Calculations on the reaction Hf(NMe2)4 → C8H23HfN4* + H* (by C-H scission; Hf(NMe2)4 = tetrakis(dimethylamido)hafnium) at a full inhibitor layer of methanethiol (bound by MeSH → CH3S* + ½ H2; 8.1 per nm²) on W (110), bare (1.48 nm² cell, gas at 10 Pa) with transition-state theory on rev-vdW-DF2//r2SCAN+rVV10 (remark: not checked against measurements; a product has no bond to the surface, and might desorb; with estimated vibrations) yield a log10 of the rate constant of the reverse reaction in s⁻¹ at 250 °C of -2.9.
With transition-state theory on r2SCAN+rVV10, we obtain for the reaction MoCp2H2 → MoH2(C5H5)* + C5H5* (MoCp2H2 = bis(cyclopentadienyl)dihydridomolybdenum) at a full inhibitor layer of bis(dimethylamino)dimethylsilane (bound by SiMe2(NMe2)2 → SiC4H12N* + C2H6N*; 1.1 per nm²) on bare TiN(100) (1.78 nm² cell, gas at 10 Pa) (remark: not checked against measurements; with estimated vibrations) a log10 of the rate constant of the reverse reaction in s⁻¹ at 250 °C of -3.1 and a log10 of the fraction of impinging molecules that react at 250 °C of -18.1.
With transition-state theory on r2SCAN+rVV10, we obtain for the reaction [C4H10O3P]H* + Hf(NMe2)4 → [C4H10O3P]Hf(NMe2)3* + HNMe2 (Hf(NMe2)4 = tetrakis(dimethylamido)hafnium) at a full inhibitor layer of butylphosphonic acid (bound by BuPO3H2 → PC4H10O3* + ½ H2; 5.7 per nm²), less one molecule per cell, on Ru (0001), bare (1.57 nm² cell, gas at 10 Pa) (remark: not checked against measurements; a chelated product may be lower; a lower path may exist; a product has no bond to the surface, and might desorb; an inhibitor lifts off the surface, over an unknown barrier; from a constrained structure, not a true saddle; the reference layer relaxed to a lower form; with estimated vibrations) a log10 of the rate constant of the reverse reaction in s⁻¹ at 250 °C of -0.7.